Calculated properties

With harmonic transition-state theory on r²SCAN+rVV10//rev-vdW-DF2, we obtain for the reaction N2H4* → NH2NH* + H* on Ru(0001) precovered with 5.9 NH per nm² (1.02 nm² cell) (remark: the same calculation in rev-vdW-DF2 missed its lab check on clean surfaces' barriers; any barrier to entering the layer is left out) a log10(reaction probability per collision from the gas) at 300 °C, site blocking by the layer ignored of 0.0.
Calculations on NH$_3$(ad) → NH$_2$(ad) + H(ad) on Cp/Mo(110) (Cp precoverage 1.7 × 10¹⁴ cm⁻²) (slab area 1.75 × 10⁻¹⁴ cm² per cell) with harmonic transition-state theory on r²SCAN+rVV10//rev-vdW-DF2 (remark: the same calculation in rev-vdW-DF2 missed its lab check on clean surfaces' barriers; any barrier to entering the layer is left out) yield a log10(reaction probability per collision from the gas) at 300 °C, site blocking by the layer ignored of -0.5.
Calculations on the reaction Rh(C2H4)2(Cp)* → Rh(cyclo[CCHCHCHCH])(C2H4)2* + H* on Rh(111) precovered with 3.8 NH per nm² (slab area 1.57 × 10⁻¹⁴ cm² per cell) with harmonic transition-state theory on RPBE//rev-vdW-DF2 (remark: any barrier to entering the layer is left out; may be too fast, as any rise to the separated fragments isn't counted) yield a log10(reaction probability per collision from the gas) at 300 °C, site blocking by the layer ignored of -15.3.